| Formula | Space group | Method | Remark | Theoretical min. direct gap [eV] |
|---|---|---|---|---|
| orthorhombic CdHg4SeTe4 | Imm2 | r2SCANh | doubtful: the k-mesh, or the interpolation on it, may be too coarse | 0.154 |